{"compound": "interstitially incorporated H close to where the Al2O3 film meets the 4H-SiC(0001) substrate", "system": "3.7 Å into the amorphous Al2O3 from interface 1, the Si face, (0001), of 4H-SiC against Al2O3, bonded to 1 O at charge +1, bonded to 2 Al at charge -1, Fermi level at the VBM of 4H-SiC, against H2 molecules", "method": "HSE06 hybrid DFT", "remark": "one site in one model; not checked against measurements", "E_form(q = 0) [eV]": 2.34}
{"compound": "SiHI on the Si-terminated (021) facet of TiSi2 in the C49 structure (axis convention a < c < b)", "method": "rev-vdW-DF2", "remark": "this method missed its lab check", "E_form (ref. SiH4(g), HI(g), H2(g)) [eV]": -1.55}